Computed values

## hexagonal ZrTiInC in P-6m2, hexagonal, neutral V_In (next to 6 In and 6 Zr), 32-atom supercell
GGA-PBE results
near-Fermi-level density of states (DOS, window half-width ≈ 0.4 eV): 0.443 states/eV per atom

## monoclinic Zr₂CoNiSi₄ in Pm, monoclinic, Hf_Zr (next to 2 Ni, 7 Si and 4 Zr), 25% Hf-doped
LDA results
near-Fermi-level density of states (DOS, window half-width ≈ 0.4 eV): 0.401 states/eV per atom